Calculations on Ba3ZnO4 (Cmc21) (light: 250, lifetime: 1, gap: HSE06, bands: semilocal) with HSE06, with r2SCAN's spin-orbit correction yield a calculated band gap in the cell of 4.14 eV.